Computed values

(110)-oriented tetragonal Ni3AgAl4 surface in No. 123, 6.1 Å film; r2SCAN meta-GGA; surface energy per unit area 1.54 J m-2